Computed values

| formula | space group | theory | remark | result |
|---|---|---|---|---|
| BeGaBO4 | #82 | r2SCAN, at 300 K with vibrations | - | r2SCAN volume at 300 K including vibrational effects 8.85 Å³/atom |
| Hg3GeTe5 | C2221 | G0W0@r2SCAN (with r2SCAN's spin-orbit coupling added) | - | calculated spin-orbit-corrected G0W0 minimum direct gap 0.69 eV; calculated difference between the direct and fundamental band gaps (G0W0+SOC) 0.00 eV |
| BeB2CN4 | Cm | HSE | - | calculated direct gap Eg^dir 4.80 eV |
| MnCd2In4Pb2 | C2/m | r²SCAN | - | heat of formation 0.06 eV/atom |
| Li3Cd | #221 | r²SCAN | - | shear modulus 9 GPa; elastic modulus (E) 25 GPa |
| Rh3Sn2Sb | #189 | GGA-PBEsol | - | shear modulus 63 GPa; elastic modulus (E) 165 GPa |
| Y2TaIr2PtSb3 | #119 | r²SCAN | - | B0 135 GPa |
| TmGaF6 | #225 | r²SCAN | - | ρ_calc 4.53 g/cc; ΔE vs. competing phases 32 meV per atom |
| Ir2Pt6BeSi3 | #216 | r²SCAN | - | heat of formation -0.71 eV/atom |
| Co3IrGe3Sb6Te3 | #148 | r²SCAN | - | magnetization M 0.00 Bohr magnetons per atom |
| WSe2 | #194 | PBEsol, with HSE06's band energies | - | product of the hole mobility and the 3/2 power of the relative DOS effective mass 350 cm²/Vs; μh (basal plane) 800 cm²/Vs |
| (20-1) SiTe2O8 surface | #3 | r²SCAN | may be polar | surface energy 1.60 J/m^2 |